Q: What does r²SCAN give for AlIrMn3 (P212121, No. 19)?
A: The formation energy from the elements is -0.46 eV atom⁻¹.